Simulation summary

[TM] RhNi2Ag3 in P4/mmm: V/N = 14 Å^3/atom
[WC] ZnGa2Se4 in P-42m: V/N = 24 Å^3/atom
[ωB97X] Au4H4SeS3 in Cm, -1.6% biaxial strain in the (100) plane: theoretical band gap = 6.3 eV
[PET-OMat-S (machine-learned potential)] NbPdS2 in R-3m: K0 = 97 GPa
[DFT-HSE06] Zr2Ti2PdPt3Si4 in Fmm2: V/N = 18 Å^3/atom
[DFT-r2SCAN] MgZnO2 in R3m, +3.6% biaxial strain in the (10-10) plane: c lattice constant = 16.29 angstrom, density = 4.132 g/cm³, mean nearest-neighbour distance = 1.988 angstrom, minimum distance from O to its nearest neighbors = 1.974 angstrom, longest O–X distance (X = first-shell neighbor) = 2.013 angstrom, strain perpendicular to the (10-10) plane = -3.630 %
[r2SCAN+rVV10] Ti2InS in R3m: near-Fermi-level density of states (DOS, window half-width ≈ 0.2 eV) = 0.801 states/eV per atom, average Fermi velocity = 2.604 10⁵ m/s
[LAK] Ru7Cu in Fm-3m (remark: doubtful): near-Fermi-level density of states (DOS, window half-width ≈ 0.2 eV) = 1.387 states/eV per atom
[r2SCAN+rVV10] BaCo2GeP in I4mm: formation energy = -0.6 eV per atom
[vdW-DF-cx] AgCu in Pm-3m (remark: without LO-TO splitting): highest-frequency Γ mode without LO–TO splitting = 194 cm-1
[DFT-PBEsol] Zr2Ti3VC6 in P4/mmm (remark: without LO-TO splitting): highest-frequency Γ mode without LO–TO splitting = 727 cm-1
[DFT-PBEsol] NaLiBe2As2 in P-3m1: frequency of the lowest Γ-point optical mode (negative values denote imaginary frequencies) = 74.68 cm-1, directionally averaged lattice thermal conductivity κL at room temperature = 5.773 W/mK, lattice contribution to the thermal conductivity normal to the c axis at room temperature = 8.026 W/mK, directionally averaged lattice thermal conductivity at room temperature without isotope scattering = 5.778 W/mK
[DFT-r2SCAN] MnCo in Pm-3m, (110) in-plane biaxial strain of +1.2%: near-Fermi-level density of states (DOS, window half-width ≈ 0.2 eV) = 0.768 states/eV per atom, average Fermi velocity = 3.545 10⁵ m/s, spin polarisation in the vicinity of the Fermi level = 82.26 %, largest local magnetic moment (spin contribution) = 3.104 μ_B, E_strained − E_unstrained = 4.009 meV per atom, average in-plane stress (tensile positive) = 4.588 GPa
[PET-OMAD-S (machine-learned potential)] Ga6AsSb5 in P3m1: C44 = 24.03 GPa, polycrystalline Poisson's ratio ν (Hill average) = 0.271, hardness (Vickers, empirical estimate) = 4.126 GPa, polycrystalline longitudinal sound velocity = 3.960 km s⁻¹, aggregate shear-wave velocity VS = 2.221 km s⁻¹, Debye characteristic temperature from elastic data = 243.7 K
[CHGNet 0.3.0+D3(BJ) (machine-learned potential)] Kr in Pm-3n: frequency of the lowest Γ-point optical mode (negative values denote imaginary frequencies) = -31.52 cm-1
[DFT-r2SCAN] CaYCuAl in F-43m (remark: without LO-TO splitting): highest-frequency Γ mode without LO–TO splitting = 247 cm-1